DFT results

| formula | space group | functional | result |
|---|---|---|---|
| Al2 Am1 Br8 | P2/c | r2SCAN+rVV10 | electron effective mass along c 0.30 m0; conduction-band effective mass along b 0.40 m0; effective electron mass along a* 0.85 m0 |
| As2 Ca1 Cd1 Sr1 | Cmc21 | r2SCAN+rVV10 | electron effective mass along c 0.16 m0; electron effective mass along a 0.19 m0; conduction-band effective mass along b 0.20 m0 |
| βII-lithium manganese silicate | - | r2SCAN+U | electron effective mass along a 0.49 m0; electron effective mass along c 0.50 m0; conduction-band effective mass along b 0.53 m0 |
| Br1 Sb1 Te1 | P3m1 | r2SCAN+rVV10 | m_e* (∥ ab) 0.16 m0; electron effective mass along c 0.57 m0 |
| C13H13F3N2O4S | P-1 | r2SCAN+rVV10 | effective electron mass m*_e (∥ [01−1]) 1.5 m0; effective electron mass at 23° to the [110] direction 29 m0; effective electron mass at 23° to the [1−10] direction 46 m0 |
| O12 Ra4 Ru3 Zr1 | R-3m | r²SCAN | m_e* (∥ ab) 4.5 m0; electron effective mass along c 17 m0 |
| Ba(OH)Br (barium hydroxybromide) | P63mc | r²SCAN | m_e* (∥ ab) 0.39 m0; electron effective mass along c 0.40 m0 |
| HfHSeI | R3m | r2SCAN+rVV10 | m_e* (∥ ab) 1.5 m0; electron effective mass along c 0.41 m0 |
| matsubaraite (Sr4Ti5Si4O22) | C2/m | r²SCAN | electron effective mass along a 0.61 m0; conduction-band effective mass along b 0.69 m0 |
| C10H7Br2NO3S | P-1 | r2SCAN+rVV10 | electron effective mass m_e* (4° off the b-axis) 2.7 m0; electron effective mass m* along a direction tilted 4° from the reciprocal axis a* 12 m0 |
| Br6 In2 Na1 Tl3 | C2/m | r2SCAN+rVV10 | conduction-band effective mass along b 0.31 m0; effective electron mass m*_e (∥ [101]) 0.35 m0; effective electron mass m*_e (∥ [10−1]) 0.43 m0 |
| O8 Ti1 Zr3 | I-42m | r²SCAN | m_e* (∥ ab) 2.1 m0 |
| Cu3(PO4)2 | P21/c | r²SCAN | conduction-band effective mass along b 8.5 m0; effective electron mass at 4° to the [10−1] direction 9.6 m0; effective electron mass m*_e (∥ [101]) 37 m0 |
| Ba5Si2N6 | C2/m | r²SCAN | conduction-band effective mass along b 0.35 m0; effective electron mass at 28° to the [101] direction 1.3 m0; effective electron mass at 9° to the [10−1] direction 4.9 m0 |
| C15H16O5 | P-1 | r2SCAN+rVV10 | electron effective mass at 14° from the a axis 4.0 m0; effective electron mass at 3° to the [11−1] direction 14 m0 |
| C7H4OBr2 | P21/m | r2SCAN+rVV10 | electron effective mass m* along a direction tilted 2° from the reciprocal axis a* 2.7 m0; electron m* at 2° relative to the c axis 5.2 m0; conduction-band effective mass along b 5.5 m0 |
| C14H4N2O8Zn2 | P42/mnm | r2SCAN+rVV10 | m_e* (∥ ab) 28 m0 |
| Ag1 Ba2 P1 | R-3m | r2SCAN+rVV10 | m_e* (∥ ab) 0.35 m0; electron effective mass along c 0.41 m0 |
| Cr3 K1 O5 | C2/m | r2SCAN+U | electron effective mass at 4° from the a axis 3.6 m0; conduction-band effective mass along b 4.5 m0; electron effective mass at 4° from the normal to the ab plane 21 m0 |
| SnF2 (stannous fluoride) | Cc | r2SCAN+rVV10 | electron effective mass at 7° from the a axis 0.45 m0; conduction-band effective mass along b 1.1 m0; electron effective mass at 7° from the normal to the ab plane 1.1 m0 |
| CaY4S7 | Cm | r²SCAN | conduction-band effective mass along b 0.36 m0; electron effective mass at 2° from the a axis 0.77 m0; electron effective mass at 2° from the normal to the ab plane 1.9 m0 |
| Cd1 Cl6 Ru1 | C2/m | r2SCAN+rVV10 | electron effective mass along c 8.6 m0; conduction-band effective mass along b 12 m0; effective electron mass along a* 13 m0 |
| Ba1 O3 Pd1 Sr1 | Imm2 | r²SCAN | conduction-band effective mass along b 0.17 m0; electron effective mass along a 6.0 m0; electron effective mass along c 8.3 m0 |
| Ba3 Mn1 Np1 S6 | R-3c | r2SCAN+rVV10 | electron effective mass along c 11 m0 |
| Cr1 Dy6 S14 Si2 | P1 | r²SCAN | effective electron mass at 10° to the [1−10] direction 1.7 m0; electron effective mass at 22° from the a axis 2.0 m0; electron effective mass at 7° from the normal to the ab plane 12 m0 |
| Ra1 S3 Sr2 | P-3m1 | r2SCAN+rVV10 | m_e* (∥ ab) 0.44 m0; electron effective mass along c 0.46 m0 |
| In1 P3 Si1 | Pnma | r²SCAN | electron effective mass along a 0.25 m0; conduction-band effective mass along b 0.55 m0; electron effective mass along c 0.80 m0 |
| Cd1 Cu2 Ge1 S2 Se2 | Fmm2 | r²SCAN | electron effective mass along c 0.11 m0; conduction-band effective mass along b 0.12 m0; electron effective mass along a 0.13 m0 |
| C14H20BClFeOSn | P-1 | r2SCAN+rVV10 | electron effective mass along a 1.5 m0; electron effective mass at 2° from the normal to the ac plane 15 m0 |
| Cs3BO3 (cesium orthoborate) | Pbam | r²SCAN | electron effective mass along c 0.46 m0; conduction-band effective mass along b 0.49 m0; electron effective mass along a 0.53 m0 |
| Bi4 F2 O5 | P-1 | r²SCAN | electron effective mass m* along a direction tilted 21° from the reciprocal axis a* 0.61 m0; effective electron mass at 10° to the [1−11] direction 0.99 m0; effective electron mass at 7° to the [011] direction 2.3 m0 |
| Ba3As2S8 | R-3m | r2SCAN+rVV10 | m_e* (∥ ab) 0.25 m0; electron effective mass along c 0.53 m0 |